First-principles data

Σ17 STGB with boundary plane (334) and tilt axis [1-10] in cubic-diamond Si by hybrid DFT (HSE06) (remark: from thin grains and few k-points, so it can be tenths of an eV off; may depend on the cell's size) => theoretical gap energy Eg 1.20 eV, highest filled level measured from the bulk valence band maximum -0.03 eV, lowest unoccupied level minus the bulk CBM 0.03 eV